Simulation summary

A nearest-neighbor Sr_Hf–H_i pair in m-HfO2 (charge 0, spin 1/2, about C1 symmetry, nucleus: Sr with 7 O at 2.30 to 2.49 Å and 1 H at 2.75 Å, part of the defect, 2.36 Å from the atom with the most spin) was studied in HSE06 hybrid DFT (remark: this charge is never the stable one; the sign means little, as η is near 1), where its ⁸⁷Sr quadrupolar coupling constant C_Q equals -78.6 MHz and its η_Q equals 0.94.